Within r²SCAN, Ca2 Pt2 Si1 (No. 43) is found to have an interband ε2 (0.5 eV) of 63, an interband ε2 (0.75 eV) of 56, an interband ε2 (1 eV) of 30, an interband ε2 (1.25 eV) of 22, an interband ε2 (1.5 eV) of 17 and an interband ε2 (2 eV) of 12.
Co1 Cu1 Y2 (No. 38) was studied in r²SCAN, where its electrons per atom (filled shells, Y 4d) equals 2.2, its band centre from the Fermi level (filled shells, Y 4d) equals -1.78 eV, its electrons per atom (filled shells, Co 3d) equals 7.9, its band centre from the Fermi level (filled shells, Co 3d) equals -1.77 eV, its electrons per atom (filled shells, Cu 3d) equals 9.7 and its band centre from the Fermi level (filled shells, Cu 3d) equals -3.40 eV.
Within r2SCAN+rVV10, C₇H₄CdN₄O₃ (No. 14) is found to have an elastic constant (C44) of 13.3 GPa, an elastic constant (C55) of 17.3 GPa, an elastic constant (C66) of 6.3 GPa, an elastic constant (C15) of 11.1 GPa, an elastic constant (C25) of 4.8 GPa and an elastic constant (C35) of 15.1 GPa.
Within r²SCAN, P4 Sc1 Y1 Zr2 (No. 10) is found to have a field gradient Vzz (Y) of 0.50 ×10²¹ V/m², a field gradient's asymmetry (Y) of 0.56, a field gradient Vzz (Sc) of 0.41 ×10²¹ V/m², a field gradient's asymmetry (Sc) of 0.45, a quadrupole coupling size (Sc) of 2.19 MHz and a highest NQR line (Sc) of 0.459 MHz.
Within r2SCAN+U, Cs2 F5 Ni1 (No. 123) is found to have an electrons per atom (filled shells, Cs 5p) of 6.0, a band centre from the valence band top (filled shells, Cs 5p) of -5.13 eV, an electrons per atom (filled shells, Ni 3d) of 7.9, a band centre from the valence band top (filled shells, Ni 3d) of -2.72 eV, an electrons per atom (filled shells, F 2p) of 5.7 and a band centre from the valence band top (filled shells, F 2p) of -2.02 eV.
C17H16Br2N2 (P-1) was studied in r2SCAN+rVV10, where its formation energy equals 0.0 eV/atom.
Within r2SCAN+rVV10, Cs1 I2 Li1 (No. 36) is found to have a mean Bader basin volume (Cs) of 40.0 Å³, a mean Bader basin volume (Li) of 4.1 Å³ and a mean Bader basin volume (I) of 56.8 Å³.
Ge2 S1 Te3 Y6 (No. 12) was studied in r2SCAN+rVV10, where its interband ε2 (3 eV) equals 7.3 and its interband ε2 (5 eV) equals 9.1.
Cl6 K1 Tl2 Tm1 (No. 148) was studied in r2SCAN+rVV10, where its hole mass (in the ab plane) equals 3.2 m_e and its hole mass (along c) equals 6.1 m_e.
Au2 Bi3 (No. 15) was studied in r2SCAN+rVV10, where its interband ε2 (3 eV) equals 10 and its interband ε2 (5 eV) equals 4.5.
La3 Pt2 Si3 (No. 63) was studied in r²SCAN, where its elastic constant (C44) equals 46.0 GPa, its elastic constant (C55) equals 48.8 GPa and its elastic constant (C66) equals 38.5 GPa.
Al1 La1 Mg1 Pd2 (No. 119) was studied in r²SCAN, where its volume equals 21 Å³/atom.
MnHC₂O₃ (No. 14) was studied in r²SCAN, where its electrons per atom (filled shells, O 2p) equals 4.9 and its band centre from the valence band top (filled shells, O 2p) equals -5.50 eV.
Within r²SCAN, Pd1 Tc1 Zr2 (No. 225) is found to have a nearest neighbours (Zr–Pd) of 2.86 Å and a nearest neighbours (Zr–Tc) of 2.86 Å.
Within r²SCAN, Ag1 O1 Sc1 Y2 (No. 123) is found to have a bulk modulus of 91 GPa.
Within r²SCAN, SrCaCuAu (Amm2) is found to have a plasma frequency of 4.25 eV, a rms Fermi velocity of 5.53 ×10⁵ m/s, a resistivity times mean free path of 16.9 ×10⁻¹⁶ Ω m², a lowest plasma frequency of 3.55 eV, a highest plasma frequency of 5.04 eV and a resistivity times mean free path along best axis of 13.1 ×10⁻¹⁶ Ω m².